formula, system, theory, remark, result
"polar orthorhombic (Pca21) Hf0.5Zr0.5O2 with Al on 6.25% of the cation sites, Ga on 6.25% of the cation sites and compensating vacancies on 3.12% of the O sites", "stress-free, one quasi-random Hf14Zr14Al2Ga2O62 cell", r²SCAN+rVV10, not checked against measurements; the polar phase is strongly distorted, theoretical band gap (counting any defect levels) 4.34 eV
wurtzite ZnO with Ca on 33.3% of the cation sites, "stress-free, one quasi-random Zn32Ca16O48 cell", HSE06 on r²SCAN+rVV10 geometries, this method missed its lab check, theoretical band gap (counting any defect levels) 3.31 eV
rock-salt MgO, "(001) film at 0% biaxial strain, space group Fm-3m", DD-PBE0 on r²SCAN+rVV10 geometries, not checked against measurements, theoretical band gap 8.11 eV
tetragonal (P42/nmc) HfO2 with Ca on 6.25% of the cation sites and compensating vacancies on 3.12% of the O sites, "stress-free, one quasi-random Hf30Ca2O62 cell", DFT (LDA), "not checked against measurements; the tetragonal cell is distorted, and is tetragonal only on average", theoretical band gap (counting any defect levels) 4.17 eV
wurtzite AlN with La on 8.33% of the cation sites, "(0001) film at +1% biaxial strain, one quasi-random Al44La4N48 cell", HSE06 on r²SCAN+rVV10 geometries, this method missed its lab check, theoretical band gap (counting any defect levels) 4.20 eV
"Al0.67Sc0.33N (wurtzite), La content 16.7% of cation sites", "(0001) film, +2% biaxial strain, one Al24Sc16La8N48 SQS", DFT-r2SCAN, the same calculation in HSE06 missed its lab check, theoretical band gap (counting any defect levels) 2.42 eV
"germanium-doped o-HfO2 (Pbcn), dopant content 25% of cation sites", "zero stress, one Hf24Ge8O64 special quasirandom structure (SQS)", HSE06 on r²SCAN+rVV10 geometries, not checked against measurements, theoretical band gap (counting any defect levels) 5.44 eV
tetragonal (P42/nmc) Hf0.5Zr0.5O2 with Al on 6.25% of the cation sites and compensating vacancies on 1.56% of the O sites, "clamped to the polar phase's (111) plane at -3% biaxial strain, in its own lowest orientation, one quasi-random Hf15Zr15Al2O63 cell", r²SCAN+rVV10, "not checked against measurements; the tetragonal cell is distorted, and is tetragonal only on average", theoretical band gap (counting any defect levels) 4.52 eV
"P21/c HfO2 with 6.25% of the cations replaced by Ca, charge-balanced by O vacancies at 3.12% site concentration", "film constrained in plane to the (001) net of the polar phase, biaxially strained by +2%, own lowest-energy orientation, alloy modeled by one Hf30Ca2O62 SQS", HSE06 on r²SCAN+rVV10 geometries, not checked against measurements, theoretical band gap (counting any defect levels) 5.13 eV
anion-doped polar o-ZrO2 with 3.12% of the anion sites occupied by N and 1.56% of the O sites vacant as charge compensation, "zero stress, Zr32O61N2 supercell, homogeneous polarization switching via the tetragonal phase", HSE06 on r²SCAN+rVV10 geometries, -, theoretical band gap (at the transition state) 4.74 eV
"Zr-doped tetragonal HfO2 (P42/nmc, 75% cation substitution) with dopants sequentially filling adjacent cation planes perpendicular to the a axis of the polar phase", "variable-cell relaxation to zero stress, Zr24Hf8O64 supercell", DFT-r2SCAN, -, theoretical band gap (counting any defect levels) 4.70 eV
"Hf0.5Zr0.5O2:La (Pca2₁, 6.25% cation-site substitution, 1.56% of O sites vacant for charge balance)", "(111) film, -1% biaxial strain, one Hf15Zr15La2O63 SQS", HSE06 on r²SCAN+rVV10 geometries, not checked against measurements, theoretical band gap (counting any defect levels) 5.02 eV
"Lu/Ta co-substituted Pca2₁ Hf0.5Zr0.5O2 (Lu on 6.25% of cation sites, Ta on 6.25% of cation sites)", "cell relaxed to zero stress, single Hf14Zr14Lu2Ta2O64 SQS, all units switched together via the tetragonal structure", HSE06 on r²SCAN+rVV10 geometries, -, theoretical band gap (at the transition state) 5.46 eV
antiparallel bilayer of InSe in AbbA CbbC stacking, "stacking written from the bottom layer up, anion sites capitalized", optB86b-vdW, not checked against measurements, theoretical band gap 1.00 eV
tetragonal (P42/nmc) ZrO2:Ba with Ba at a cation-site fraction of 3.12% and compensating V_O at an O-site fraction of 1.56%, "film constrained in plane to the (001) net of the polar phase, biaxially strained by 0%, own lowest-energy orientation, alloy modeled by one Zr31BaO63 SQS", r²SCAN+rVV10, not checked against measurements, theoretical band gap (counting any defect levels) 4.48 eV
"Zn/Ta co-doped zinc-blende AlN (4.17% Zn and 2.08% Ta, as fractions of cation sites)", "zero stress, one Al45Zn2TaN48 special quasirandom structure (SQS)", HSE06 on r²SCAN+rVV10 geometries, this method missed its lab check, theoretical band gap (counting any defect levels) 2.98 eV
tetragonal (P42/nmc) ZrO2 with Nb on 12.5% of the cation sites and compensating vacancies on 3.12% of the cation sites, "stress-free, one quasi-random Zr27Nb4O64 cell", DFT-HSE06, "not checked against measurements; the tetragonal cell is distorted, and is tetragonal only on average", theoretical band gap (counting any defect levels) 4.85 eV
"La,Nb co-doped antipolar orthorhombic Pbca HfO2 with 3.12% La and 3.12% Nb on the cation sites", "zero stress, one Hf30LaNbO64 special quasirandom structure (SQS)", DFT (LDA), not checked against measurements, theoretical band gap (counting any defect levels) 3.12 eV
"Hf0.5Zr0.5O2:(Al,F) in the polar Pca2₁ phase, 3.12% cation-site Al and 1.56% anion-site F", "cell relaxed to zero stress, single Zr16Hf15AlO63F SQS, all units switched together via the tetragonal structure", HSE06 on r²SCAN+rVV10 geometries, -, theoretical band gap (at the transition state) 5.90 eV
"(Ca, Ta)-codoped w-GaN with Ca on 33.3% and Ta on 16.7% of cation sites", "zero stress, one Ga24Ca16Ta8N48 special quasirandom structure (SQS)", HSE06 on r²SCAN+rVV10 geometries, this method missed its lab check, theoretical band gap (counting any defect levels) 2.05 eV
"Mg,O-codoped wurtzite Al0.75Sc0.25N with 2.08% of the cation sites occupied by Mg and 2.08% of the anion sites by O", "zero stress, one Al35Sc12MgN47O special quasirandom structure (SQS)", DFT-HSE06, this method missed its lab check, theoretical band gap (counting any defect levels) 4.71 eV
Hf0.5Zr0.5O2 in the monoclinic P21/c phase with cation-site fractions of 12.5% La and 6.25% Ti and a compensating O-site vacancy fraction of 3.12%, "zero stress, one Hf13Zr13La4Ti2O62 special quasirandom structure (SQS)", HSE06 on r²SCAN+rVV10 geometries, not checked against measurements, theoretical band gap (counting any defect levels) 4.56 eV
"layered hexagonal AlN alloyed with Lu (8.33% of the cation sublattice), flat layers imposed", "-2% biaxial strain relative to the wurtzite phase's (0001) plane, one Al44Lu4N48 SQS cell", DFT-PBEsol, the same calculation in HSE06 missed its lab check, theoretical band gap (counting any defect levels) 2.79 eV
polar orthorhombic (Pca21) Hf0.5Zr0.5O2 with Ca on 3.12% of the cation sites and compensating vacancies on 1.56% of the O sites, "(111) film at -3% biaxial strain, one quasi-random Zr16Hf15CaO63 cell", HSE06 on r²SCAN+rVV10 geometries, not checked against measurements, theoretical band gap (counting any defect levels) 5.22 eV
"orthorhombic antipolar Hf0.5Zr0.5O2 (space group No. 61, Pbca) containing gadolinium on 6.25% of its cation sites and charge-balancing oxygen vacancies on 1.56% of its O sites", "film constrained in plane to the (111) net of the polar phase, biaxially strained by -1%, own lowest-energy orientation, alloy modeled by one Hf15Zr15Gd2O63 SQS", r²SCAN+rVV10, not checked against measurements; 4f levels left out, theoretical band gap (counting any defect levels) 3.88 eV
"ZnO (wurtzite), Mg content 16.7% of cation sites", "Zn40Mg8O48 SQS (one configuration), (0001) film strained biaxially by +2%, homogeneous +P to -P or reverse switching through the layered hexagonal structure", HSE06 on r²SCAN+rVV10 geometries, -, theoretical band gap (at the transition state) 3.30 eV
"Li/B co-doped zinc-blende ZnO (16.7% Li and 16.7% B, as fractions of cation sites)", "zero stress, one Zn32Li8B8O48 special quasirandom structure (SQS)", HSE06 on r²SCAN+rVV10 geometries, this method missed its lab check, theoretical band gap (counting any defect levels) 3.12 eV
"(Al, F) co-doped rutile TiO2 with 1 Al replacing Ti and 1 F replacing O in 8 formula units", "most stable candidate in the search, +2% biaxially strained (110) layer with P1 symmetry", DD-PBE0 on r²SCAN+rVV10 geometries, not checked against measurements, theoretical band gap 3.50 eV
"ZrO2:Ba (Pca2₁, 9.38% cation-site substitution, 4.69% of O sites vacant for charge balance)", "stress-free, single Zr29Ba3O61 special quasirandom structure, collective polarization reversal through the Pbcm intermediate with oxygen crossing the cation planes", HSE06 on r²SCAN+rVV10 geometries, the polar phase is strongly distorted; includes an atom's hop to another site, theoretical band gap (at the transition state) 5.02 eV
monoclinic (P21/c) Hf0.5Zr0.5O2 with Ti on 6.25% of the cation sites, "clamped to the polar phase's (001) plane at +1% biaxial strain, in its own lowest orientation, one quasi-random Hf15Zr15Ti2O64 cell", r²SCAN+rVV10, not checked against measurements, theoretical band gap (counting any defect levels) 3.43 eV
Si-substituted rutile TiO2 (1 Si_Ti per 8-f.u. cell), "(110)-oriented film, in-plane lattice parameters fixed to those of RuO2, space group P1", DFT (LDA), not checked against measurements; for one orientation of the dopants, theoretical band gap 1.79 eV
layered hexagonal (held flat) Al0.67Sc0.33N with Be on 2.08% of the cation sites and O on 2.08% of the anion sites, "stress-free, one quasi-random Al31Sc16BeN47O cell", HSE06 on r²SCAN+rVV10 geometries, this method missed its lab check, theoretical band gap (counting any defect levels) 2.75 eV